Calculated properties

Calculations on Al_{Ta} in rock-salt tantalum(IV) carbide (Fm-3m, No. 225) (with 6.25% aluminum) with r2SCAN yield a density of states within about 0.4 eV of the Fermi level of 0.311 states/eV per atom.